Calculated properties

orthorhombic ordered Ta1.5Nb0.5Ni [Fmm2, #42] | r2SCAN, from the Fermi surface | mean plasma frequency: 3.86 eV